Calculated properties

the CrSiP₂ON₅(010) surface (Cm) was studied in r²SCAN, where its surface energy per unit area equals 2.39 J m⁻².
Within r²SCAN, Ag₄Zn (Pnma) is found to have an atomic volume of 16.6 Å^3/atom.
LiSiB (P6₃mc) was studied in r²SCAN, where its theoretical density equals 2.45 g/cc, its energy above the lowest-energy combination of other phases equals 110 meV atom⁻¹ and its atomization energy per atom equals 4.25 eV/atom.
Hf₂ZrB₄P (P6̄m2) was studied in r²SCAN, where its total magnetic moment per atom equals 0.00 Bohr magnetons per atom.
the Cu₂ZnGaSi₂P₃S₃(0001) surface (P3₁) was studied in r2SCAN+rVV10, where its surface energy per unit area equals 0.96 J m⁻².
Within r2SCAN+U, La2NiHfO6 (P21/c) is found to have an atomic volume of 13.1 Å^3/atom.
KCo₂Al₈Si (Cmmm) was studied in r²SCAN, where its atomic volume equals 17.1 Å^3/atom.
Within r2SCAN+U, BiAlMoO6 (Pna21) is found to have a total magnetic moment per atom of 0.00 Bohr magnetons per atom.
KAu₃SnSi₂Te₆ (R3) was studied in G₀W₀@r2SCAN (with r2SCAN's spin-orbit coupling added), where its theoretical direct QP gap (G₀W₀+SOC) equals 1.92 eV and its smallest vertical gap minus band gap by single-shot GW including spin-orbit effects equals 0.21 eV.
Ti₆Sn₇O₂₆ (C2/c) (gap: HSE06, wavelength: 589, thickness: 500) was studied in r2SCAN with independent particles and HSE06's gap, at long wavelengths, where its zero-frequency IPA refractive index n(0) equals 2.14 and its long-wavelength birefringence in the independent-particle approximation equals 0.039.
Within r2SCAN+rVV10, the (111) surface of CsLiZn2Te3 (P42/mmc) is found to have a surface energy per unit area of 0.29 J m⁻².
the Sc₃C₄(100) surface (P4/mnc) was studied in r²SCAN, where its surface energy per unit area equals 1.50 J m⁻².
Within HSE, PbGd₂S₄ (I4̄2d) is found to have a theoretical band gap of 2.75 eV.
BaMgBe₄ (P6/mmm) was studied in GGA-PBEsol, where its theoretical band gap equals 0.00 eV.
Mn₂Ga₂S₅ (P3̄m1) was studied in r2SCAN+rVV10 (remark: without scattering by spins), where its a-axis lattice thermal conductivity at 300 K (r2SCAN, phonon BTE) equals 6.97 W/m·K, its lattice thermal conductivity along the b axis at 300 K (BTE, r2SCAN) equals 6.97 W/m·K, its lattice thermal conductivity along the c axis at 300 K (BTE, r2SCAN) equals 1.14 W/m·K, its direction-averaged phonon thermal conductivity of the isotopically pure crystal at 300 K from the Boltzmann transport equation with r2SCAN equals 5.09 W/m·K and its vdW-corrected r2SCAN phonon thermal conductivity κ_ph in the direction of best heat conduction at 300 K equals 7.0 W/m·K.
Within r2SCAN+U+rVV10, CaTiCl6 (P321) is found to have a rigidity modulus of 10 GPa and a Young's modulus of 26 GPa.
Al₂Si₅As₂ (P3m1) was studied in Boltzmann transport at a constant relaxation time (r2SCAN's bands fitted to HSE06's, with spin-orbit coupling), where its (S²σ)_max for electron doping (CRTA, τ = 10 fs, T = 300 K) equals 14.0 μW/(cm K²), its maximum n-type power factor along the best axis at 300 K (τ = 10 fs) equals 21.0 μW/(cm K²), its peak thermoelectric power factor (PF) for holes at 300 K with a constant relaxation time of 10 fs equals 3.7 μW/(cm K²), its peak thermoelectric power factor (PF) for holes along the most favourable axis at 300 K with a constant relaxation time of 10 fs equals 8.3 μW/(cm K²), its undoped Seebeck coefficient at 300 K equals -298 μV/K and its transport effective mass of electrons for n = 10²⁰ cm⁻³ at 300 K equals 0.37 m_0.
Fe3Cr3W8N16 (R-3m) (gap: HSE06, wavelength: 248, period: 100, width: 30, height: 150) was studied in r2SCAN, with independent particles, where its film refractive index at 248 nm equals 2.88 and its extinction coefficient k of the film at 248 nm equals 2.01.
Within Boltzmann equation in r2SCAN, OsAs₂P₂ (P2₁/c) (temperature: 300) is found to have an avg. lattice thermal conductivity (LTC) at 300 K with the r2SCAN meta-GGA of 25.7 W/m·K, a r2SCAN BTE phonon thermal conductivity κ_ph in the direction of poorest heat conduction at 300 K of 23.75 W/m·K, a r2SCAN Boltzmann-transport lattice thermal conductivity anisotropy (highest/lowest direction) at 300 K of 1.16, a mean relative phonon linewidth at 300 K (BTE, r2SCAN) of 0.36 % and a fractional contribution of intermode tunnelling to κ_ph at T = 300 K from the phonon Boltzmann equation in r2SCAN of 0.28 %.
Within HSE, zinc pyrophosphate (P1) is found to have a theoretical band gap of 5.99 eV.
Within HSE, Ru₂NbIn (Fm3̄m) is found to have a theoretical band gap of 0.15 eV.
the Ca₃Mg₆Sn₂Si₃(112̄2) surface (P6₃/m) was studied in r²SCAN (remark: may be polar), where its surface energy per unit area equals 0.86 J m⁻².
Within r²SCAN, TlSbP₂S₆ (P2₁) is found to have an atomic volume of 25.5 Å^3/atom.
Within r²SCAN, Ti₆Ge₂N₉ (R3̄m) is found to have a formation energy from the elements of -1.40 eV/atom.